First-principles data

compound	case	functional	remark	point-defect segregation energy from bulk MoSi₂ (negative if exothermic) [eV]
diffusion of the pair of substitutional Cl and a vacancy on Si sites along the coincidence interface of tetragonal MoSi2(110) with Ti-terminated TiN(111)	matched at 4:9 surface cells, rotated by 0.1°, TiN strained by 0.9% and 0.6%	r²SCAN	this method missed its lab check; an idealized interface	-2.49